Relaxed structures from a DFT study of these cases, among others:
- the reaction N(surface) + 3 HCl(g) → 3 Cl(surface) + NH3(g) on initially bare GaN(10-10), after replacing 1.0 N per nm² by 3 Cl each
- the reaction N(surface) + 3/2 Cl2(g) → 3 Cl(surface) + 1/2 N2(g) on initially bare GaN(10-10), after replacing 1.0 N per nm² by 3 Cl each
- the removal of one surface atom as GaCl3(g) on initially bare GaN(10-10), after replacing 1.0 N per nm² by 3 Cl each
- the reaction N(surface) + 3 HCl(g) → 3 Cl(surface) + NH3(g) on initially bare GaN(10-10), after replacing 2.0 N per nm² by 3 Cl each
- the reaction N(surface) + 3/2 Cl2(g) → 3 Cl(surface) + 1/2 N2(g) on initially bare GaN(10-10), after replacing 2.0 N per nm² by 3 Cl each
- the removal of one surface atom as GaCl3(g) on initially bare GaN(10-10), after replacing 2.0 N per nm² by 3 Cl each
- the reaction N(surface) + 3 HCl(g) → 3 Cl(surface) + NH3(g) on initially bare GaN(10-10), after replacing 3.0 N per nm² by 3 Cl each
- the reaction N(surface) + 3/2 Cl2(g) → 3 Cl(surface) + 1/2 N2(g) on initially bare GaN(10-10), after replacing 3.0 N per nm² by 3 Cl each

They can include metastable forms and reference structures, such as a clean host or a free molecule. Learned potentials proposed many of the starting structures, and made any amorphous part.

The surface at one coverage (Cl3Ga48N47), relaxed in r2SCAN+rVV10 with the first 48 atoms held:
98
Lattice="10.8451 0 0 -4.9375 9.0948 0 0 0 29" pbc="T T F"
N 8.517 0.959 2
N 0.464 2.475 2
N 3.256 3.991 2
N 6.048 5.507 2
N -2.005 7.022 2
N 0.787 8.538 2
Ga 1.319 0.9 2.248
Ga 4.111 2.416 2.248
Ga 6.903 3.932 2.249
Ga -1.15 5.448 2.248
Ga 1.642 6.963 2.248
Ga 4.434 8.479 2.248
Ga 6.825 0.746 2.797
Ga -1.228 2.262 2.797
Ga 1.564 3.777 2.797
Ga 4.356 5.293 2.797
Ga -3.697 6.809 2.797
Ga -0.904 8.325 2.797
N 3.105 0.939 2.881
N 5.897 2.455 2.882
N -2.155 3.97 2.882
N 0.637 5.486 2.881
N 3.429 7.002 2.881
N -4.624 8.518 2.881
N 7.118 0.207 4.729
N -0.935 1.723 4.729
N 1.857 3.238 4.729
N 4.649 4.754 4.729
N -3.404 6.27 4.729
N -0.612 7.786 4.729
Ga -0.011 0.02 4.779
Ga 2.781 1.536 4.779
Ga 5.574 3.052 4.779
Ga -2.48 4.567 4.779
Ga 0.313 6.083 4.779
Ga 3.105 7.599 4.779
N 1.699 0.199 5.649
Ga 8.215 1.515 5.622
N 4.491 1.715 5.649
Ga 0.163 3.03 5.622
N 7.283 3.232 5.65
Ga 2.955 4.546 5.622
N -0.77 4.747 5.649
Ga 5.747 6.062 5.622
N 2.023 6.262 5.649
Ga -2.306 7.577 5.622
N 4.815 7.778 5.649
Ga 0.486 9.093 5.622
Ga 1.407 0.784 7.482
N 8.512 0.968 7.488
Ga 4.187 2.268 7.505
N 0.438 2.482 7.498
Ga 6.976 3.797 7.499
N 3.26 3.983 7.487
Ga -1.067 5.303 7.505
N 6.051 5.501 7.47
Ga 1.691 6.827 7.482
N -2 7.015 7.487
Ga 4.505 8.349 7.485
N 0.795 8.564 7.498
N 3.409 7.006 8.311
N -4.616 8.536 8.311
Ga 6.844 0.785 8.434
N 3.091 0.968 8.4
Ga 9.574 2.267 8.433
N 5.896 2.498 8.432
Ga 1.545 3.806 8.368
N 8.654 3.996 8.432
Ga 4.355 5.325 8.364
N 0.62 5.514 8.4
Ga 7.123 6.828 8.363
Ga -0.918 8.357 8.368
Ga 5.418 3.05 10.248
Ga -2.394 4.697 10.248
Ga 3.057 7.469 10.166
Ga -4.814 9.084 10.166
N 7.149 0.145 10.271
Ga 2.785 1.497 10.341
N -0.901 1.663 10.271
N 1.857 3.207 10.272
N 4.662 4.818 10.259
Ga 0.343 6.059 10.341
N 7.38 6.294 10.259
N -0.586 7.769 10.272
Ga 5.386 0.15 10.915
Ga 0.056 3.144 10.915
Ga 2.882 4.669 10.915
Ga -2.37 7.705 10.915
N 4.719 7.955 10.958
N 1.71 0.186 11.128
N 4.48 1.714 11.124
N -0.762 4.756 11.124
N 2.028 6.247 11.128
Ga 5.626 6.285 11.236
Ga 8.692 0.637 11.378
Cl 7.279 3.24 11.562
Cl 5.891 5.799 13.32
Cl 8.539 0.922 13.491

The surface at one coverage (Cl6Ga48N46), relaxed in r2SCAN+rVV10 with the first 48 atoms held:
100
Lattice="10.8451 0 0 -4.9375 9.0948 0 0 0 29" pbc="T T F"
N 8.517 0.959 2
N 0.464 2.475 2
N 3.256 3.991 2
N 6.048 5.507 2
N -2.005 7.022 2
N 0.787 8.538 2
Ga 1.319 0.9 2.248
Ga 4.111 2.416 2.248
Ga 6.903 3.932 2.249
Ga -1.15 5.448 2.248
Ga 1.642 6.963 2.248
Ga 4.434 8.479 2.248
Ga 6.825 0.746 2.797
Ga -1.228 2.262 2.797
Ga 1.564 3.777 2.797
Ga 4.356 5.293 2.797
Ga -3.697 6.809 2.797
Ga -0.904 8.325 2.797
N 3.105 0.939 2.881
N 5.897 2.455 2.882
N -2.155 3.97 2.882
N 0.637 5.486 2.881
N 3.429 7.002 2.881
N -4.624 8.518 2.881
N 7.118 0.207 4.729
N -0.935 1.723 4.729
N 1.857 3.238 4.729
N 4.649 4.754 4.729
N -3.404 6.27 4.729
N -0.612 7.786 4.729
Ga -0.011 0.02 4.779
Ga 2.781 1.536 4.779
Ga 5.574 3.052 4.779
Ga -2.48 4.567 4.779
Ga 0.313 6.083 4.779
Ga 3.105 7.599 4.779
N 1.699 0.199 5.649
Ga 8.215 1.515 5.622
N 4.491 1.715 5.649
Ga 0.163 3.03 5.622
N 7.283 3.232 5.65
Ga 2.955 4.546 5.622
N -0.77 4.747 5.649
Ga 5.747 6.062 5.622
N 2.023 6.262 5.649
Ga -2.306 7.577 5.622
N 4.815 7.778 5.649
Ga 0.486 9.093 5.622
Ga 1.406 0.778 7.477
N 8.474 0.976 7.513
Ga 4.19 2.276 7.501
N 0.445 2.473 7.487
Ga 6.978 3.79 7.501
N 3.272 3.982 7.48
Ga -1.095 5.308 7.477
N 6.047 5.489 7.48
Ga 1.686 6.847 7.462
N -1.994 7.037 7.487
Ga 4.508 8.379 7.462
N 0.796 8.583 7.513
N 3.428 7.004 8.236
N 0.621 5.487 8.303
N -4.617 8.532 8.303
N 3.107 0.983 8.426
Ga 9.581 2.264 8.434
Ga 1.561 3.8 8.363
N 8.652 3.994 8.427
Ga 4.34 5.323 8.384
Ga 7.131 6.825 8.364
Ga -0.886 8.357 8.433
N 5.872 2.502 8.493
Ga 6.816 0.762 8.551
Ga 3.173 7.474 10.052
Ga 2.612 1.535 10.244
N -0.883 1.648 10.249
Ga 5.471 3.241 10.209
N 1.853 3.294 10.246
Ga -2.386 4.709 10.245
Ga 0.285 5.941 10.161
N 7.396 6.304 10.248
N -0.577 7.701 10.249
Ga -4.814 9.061 10.162
N 7.168 0.114 10.35
N 4.57 4.898 10.321
Ga 0.069 3.11 10.952
N 1.93 6.409 10.982
Ga -2.322 7.7 10.951
N 4.742 7.937 10.982
N 1.715 0.177 11.11
N -0.759 4.721 11.111
Ga 2.8 4.735 11.275
Ga 5.671 6.294 11.276
Ga 8.72 0.637 11.396
Ga 0.947 8.192 11.396
Cl 4.483 1.741 11.56
Cl 7.266 3.254 11.562
Cl 2.771 4.077 13.32
Cl 6.231 5.958 13.322
Cl 8.891 1.147 13.46
Cl 0.423 8.325 13.459

The surface at one coverage (Cl9Ga48N45), relaxed in r2SCAN+rVV10 with the first 48 atoms held:
102
Lattice="10.8451 0 0 -4.9375 9.0948 0 0 0 29" pbc="T T F"
N 8.517 0.959 2
N 0.464 2.475 2
N 3.256 3.991 2
N 6.048 5.507 2
N -2.005 7.022 2
N 0.787 8.538 2
Ga 1.319 0.9 2.248
Ga 4.111 2.416 2.248
Ga 6.903 3.932 2.249
Ga -1.15 5.448 2.248
Ga 1.642 6.963 2.248
Ga 4.434 8.479 2.248
Ga 6.825 0.746 2.797
Ga -1.228 2.262 2.797
Ga 1.564 3.777 2.797
Ga 4.356 5.293 2.797
Ga -3.697 6.809 2.797
Ga -0.904 8.325 2.797
N 3.105 0.939 2.881
N 5.897 2.455 2.882
N -2.155 3.97 2.882
N 0.637 5.486 2.881
N 3.429 7.002 2.881
N -4.624 8.518 2.881
N 7.118 0.207 4.729
N -0.935 1.723 4.729
N 1.857 3.238 4.729
N 4.649 4.754 4.729
N -3.404 6.27 4.729
N -0.612 7.786 4.729
Ga -0.011 0.02 4.779
Ga 2.781 1.536 4.779
Ga 5.574 3.052 4.779
Ga -2.48 4.567 4.779
Ga 0.313 6.083 4.779
Ga 3.105 7.599 4.779
N 1.699 0.199 5.649
Ga 8.215 1.515 5.622
N 4.491 1.715 5.649
Ga 0.163 3.03 5.622
N 7.283 3.232 5.65
Ga 2.955 4.546 5.622
N -0.77 4.747 5.649
Ga 5.747 6.062 5.622
N 2.023 6.262 5.649
Ga -2.306 7.577 5.622
N 4.815 7.778 5.649
Ga 0.486 9.093 5.622
Ga 1.364 0.754 7.501
N 8.526 0.965 7.456
Ga 4.199 2.285 7.502
N 0.45 2.474 7.481
Ga 6.954 3.785 7.505
N 3.259 3.999 7.478
Ga -1.11 5.306 7.483
N 6.053 5.515 7.46
Ga 1.748 6.856 7.494
N -2.011 7.02 7.47
Ga 4.526 8.361 7.502
N 0.794 8.539 7.474
Ga 1.544 3.814 8.267
Ga -0.921 8.342 8.323
Ga 6.83 0.803 8.365
N 3.07 0.95 8.383
N 5.871 2.47 8.396
N -2.155 3.998 8.405
N 0.629 5.509 8.411
Ga 7.125 6.821 8.391
N 3.438 7.016 8.429
Ga 9.613 2.261 8.477
Ga 4.378 5.274 8.469
N -4.63 8.533 8.458
N 7.152 0.156 10.203
N 9.843 1.63 10.225
Ga 8.142 4.459 10.21
N 4.728 4.769 10.219
Ga 0.286 6.083 10.176
N -3.363 6.271 10.238
Ga 3.284 7.69 10.216
N -0.6 7.751 10.193
Ga -0.017 0.076 10.331
Ga 2.911 1.368 10.261
Ga 5.507 3.065 10.39
Cl 1.805 3.325 10.482
Ga 5.425 0.087 10.887
N 4.513 1.62 11.124
Ga 8.193 1.627 11.072
N 7.226 3.184 11.124
Ga 5.742 5.996 11.133
Ga -2.293 7.555 11.089
N 1.73 0.157 11.203
N 4.869 7.755 11.28
Cl -0.829 4.769 11.621
Cl 1.997 6.329 11.621
Ga 1.988 0.572 13.036
Cl 8.132 0.784 13.231
Ga 4.556 7.938 13.156
Cl 6.31 5.816 13.268
Cl -1.549 7.821 13.332
Cl 2.622 2.4 13.877
Cl -4.668 9.069 14.385
Cl 3.405 6.847 14.59

The surface at one coverage (Cl12Ga48N44), relaxed in r2SCAN+rVV10 with the first 48 atoms held:
104
Lattice="10.8451 0 0 -4.9375 9.0948 0 0 0 29" pbc="T T F"
N 8.517 0.959 2
N 0.464 2.475 2
N 3.256 3.991 2
N 6.048 5.507 2
N -2.005 7.022 2
N 0.787 8.538 2
Ga 1.319 0.9 2.248
Ga 4.111 2.416 2.248
Ga 6.903 3.932 2.249
Ga -1.15 5.448 2.248
Ga 1.642 6.963 2.248
Ga 4.434 8.479 2.248
Ga 6.825 0.746 2.797
Ga -1.228 2.262 2.797
Ga 1.564 3.777 2.797
Ga 4.356 5.293 2.797
Ga -3.697 6.809 2.797
Ga -0.904 8.325 2.797
N 3.105 0.939 2.881
N 5.897 2.455 2.882
N -2.155 3.97 2.882
N 0.637 5.486 2.881
N 3.429 7.002 2.881
N -4.624 8.518 2.881
N 7.118 0.207 4.729
N -0.935 1.723 4.729
N 1.857 3.238 4.729
N 4.649 4.754 4.729
N -3.404 6.27 4.729
N -0.612 7.786 4.729
Ga -0.011 0.02 4.779
Ga 2.781 1.536 4.779
Ga 5.574 3.052 4.779
Ga -2.48 4.567 4.779
Ga 0.313 6.083 4.779
Ga 3.105 7.599 4.779
N 1.699 0.199 5.649
Ga 8.215 1.515 5.622
N 4.491 1.715 5.649
Ga 0.163 3.03 5.622
N 7.283 3.232 5.65
Ga 2.955 4.546 5.622
N -0.77 4.747 5.649
Ga 5.747 6.062 5.622
N 2.023 6.262 5.649
Ga -2.306 7.577 5.622
N 4.815 7.778 5.649
Ga 0.486 9.093 5.622
Ga 1.36 0.773 7.479
N 8.522 0.966 7.51
Ga 4.196 2.297 7.471
N 0.467 2.475 7.494
Ga 6.996 3.829 7.472
N 3.269 3.99 7.495
Ga -1.028 5.309 7.541
N 6.029 5.517 7.451
Ga 1.683 6.784 7.541
N -2.012 7.009 7.452
Ga 4.488 8.342 7.491
N 0.808 8.546 7.485
N 3.083 0.929 8.33
N 5.925 2.486 8.34
N 0.64 5.476 8.341
Ga -0.925 8.34 8.256
Ga 6.816 0.761 8.413
Ga -1.215 2.296 8.405
Ga 1.537 3.853 8.403
Ga 4.347 5.316 8.395
Ga -3.699 6.826 8.38
N 6.187 8.548 8.428
N 8.675 3.978 8.461
N 3.413 7.038 8.48
Ga 2.923 1.534 10.132
Ga 5.59 3.033 10.149
N 7.366 6.234 10.12
N 1.901 3.178 10.246
Ga 8.189 4.605 10.233
Ga 5.796 9.056 10.235
N 7.149 0.227 10.312
N -0.89 1.739 10.296
N 4.674 4.763 10.253
Ga 3.14 7.644 10.297
Cl -0.592 7.601 10.376
N 4.523 1.767 10.971
Ga 5.786 6.149 11.029
Ga 8.225 1.597 11.135
Ga 3.153 4.222 11.244
Ga 0.323 2.884 11.285
N 7.182 3.206 11.262
N 4.805 7.786 11.309
Ga 5.476 0.249 11.359
Cl 1.777 0.086 11.469
Cl 1.999 6.159 11.611
Cl -0.922 4.765 11.683
Ga 6.446 3.585 13.009
Cl 6.735 5.812 13.159
Cl 8.729 1.141 13.271
Cl 0.965 2.788 13.341
Cl 4.094 3.76 13.264
Ga 4.76 8.13 13.264
Cl 0.626 8.767 13.411
Cl -4.36 8.677 14.421
Cl 3.473 6.931 14.465
Cl 6.814 2.932 14.985
